DFT results

compound	symmetry	case	theory	remark	result
TaNbAsP	Imm2	-	PET-OMat-S (machine-learned potential)	-	average volume per atom 16.9 Å³/atom
VRhZn	P4/nmm	(001)-plane biaxial strain: -1%	r²SCAN	without LO-TO splitting	top zone-centre optical mode 346 cm⁻¹
MnGaSn	I4mm	(001)-plane biaxial strain: +1.5%	PBEsol+SOC	-	calculated bandgap energy 0.00 eV
NaSrGaF6	P312	-	HSE06	-	lowest zone-centre optic mode frequency (negative when imaginary) 65.94 cm⁻¹
LiTaPtZn	F-43m	-	LDA	-	conduction-band effective mass 0.32 m₀
La5YAu4Ag2	I4mm	-	HSE06	-	average volume per atom 26.8 Å³/atom
Ba2CaF6	Immm	-	MS0	-	conduction-band effective mass 0.53 m₀
zinc titanium nitride (ZnTiN2)	I-42d	under +1.12% shear between [001] and [100]	r²SCAN	-	average nearest-neighbour interatomic distance 1.950 Å; smallest first-neighbour distance of zinc 2.039 Å; maximum first-shell Zn–neighbour separation r_max 2.044 Å